DFT results

| Compound | Space group | System | Theory | Result |
|---|---|---|---|---|
| BaCaIn2Al2Te8 | P422, #89 | -2% biaxial strain in the (001) plane | HSE06 | calculated E<sub>g</sub>^dir 1.672 eV |
| CsZnInF6 | P312 | - | DSH | calculated E<sub>g</sub>^dir 11.29 eV |
| Sn5Ge3Si2 | Cm | - | HISS | calculated E<sub>g</sub>^dir 0.751 eV |
| Al<sub>3</sub>InS<sub>6</sub> | Cm, No. 8 | +1% (001) biaxial strain | HSE06 | calculated E<sub>g</sub>^dir 3.530 eV |
| KCdP | P4/nmm, No. 129 | - | HSE06 | calculated E<sub>g</sub>^dir 1.232 eV |
| ZnSiO<sub>3</sub> ilmenite | - | ε_[1-100] = -0.75%, uniaxial | HSE06 | calculated E<sub>g</sub>^dir 6.158 eV; strain energy E<sub>s</sub> 0.564 meV/atom; uniaxial stress σ (positive in tension) -2.664 GPa |
| Al<sub>2</sub>NP | Pmn2<sub>1</sub>, No. 31 | - | r2SCANh | calculated E<sub>g</sub>^dir 1.215 eV |
| IrPS | P2<sub>1</sub>3, No. 198 | ε_[001] = +3.6%, uniaxial | MS0 | calculated E<sub>g</sub>^dir 2.653 eV |
| SrLa<sub>2</sub>TiO<sub>6</sub> | R-3, No. 148 | - | HSE06 | calculated E<sub>g</sub>^dir 4.956 eV |
| Na2LiAg3C6 | R32 | +1.5% uniaxial strain along [11-20] | DD-RSH-CAM | calculated E<sub>g</sub>^dir 4.764 eV |
| ScGaN2 | P3m1 | -4.5% uniaxial strain along [1-100] | DD-r2SCANH | calculated E<sub>g</sub>^dir 3.618 eV |
| NaSrRhF6 | P312, No. 149 | - | HSE06 | calculated E<sub>g</sub>^dir 4.694 eV |